[r2SCAN+D3(BJ)] rhombohedral NbPo2H [No. 160], freestanding sheet, 2-layer: cleaving energy = 0.48 J m⁻²
[rVV10] P2WO8 [P-3m1], sheet, 2 layers: cleaving energy = 0.83 J m⁻²